We ran DD-PBE0 on HSE06 geometries on Rh on Mg's site in MgO (Fm-3m) (charge 0, spin 1/2, about D4h symmetry, nucleus: Mg with 6 O at 1.98 to 2.12 Å, 4.26 Å from the atom with the most spin, mean of 2 alike) and found that its magnesium-25 quadrupole coupling constant eQV_zz/h is -6.72 MHz and its spin-up minus spin-down electron count in the atom's Voronoi cell is 0.007 electrons.